A neutral vacancy on the O sublattice (site 2 of 3) in orthorhombic NbTi₃O₈ (Cmmm) (24-atom supercell, referenced to the pure elements) was studied in r²SCAN, where its defect formation energy equals 6.11 eV.
Within r²SCAN, orthorhombic PtAgCuZn (110) (Pmm2) (slab thickness = 4.5 Å) is found to have a mean distance to the nearest neighbour of 2.598 Å, a distance between the film's outermost nuclei of 2.537 Å and a shortest distance between two atoms of 2.562 Å.